First-principles data

formula & system & functional & length of its Si-Si bond to the surface (before the kick) [Å] & mean Si–H bond distance within the group prior to the kick [Å] & total Bader charge of the group before recoil [e] \\
\hline
H-capped Si(110) (one H per top Si) after extra H uptake of 6.4 per nm² & recoil ejection of SiH3 from the surface, center-of-mass impulse on SiH$_3$ along the outward normal, with its Si atom 1.36 Å below the highest atom and 1 Si-Si bond to the substrate, cell area 1.25 nm², T = 0 K & DFT-r2SCAN & 2.34 & 1.49 & 0.04 \\